According to HSE06, the carbon-yttrium pair (C_{O}–Y_{Hf}) in monoclinic hafnium(IV) oxide (charge 0, spin 1/2, on the O site with 3 Hf at a mean 2.08 Å, about C1 symmetry, nucleus: Hf with 7 O at 2.04 to 2.24 Å, 3.15 Å from the atom with the most spin) (remark: the isotropic part lacks core polarization) has a ¹⁷⁷Hf A-tensor eigenvalue of smallest magnitude of 21.9 MHz, a ¹⁷⁷Hf principal hyperfine coupling constant (middle by magnitude) of 22.4 MHz and a ¹⁷⁷Hf A-tensor eigenvalue of largest magnitude of 27.1 MHz.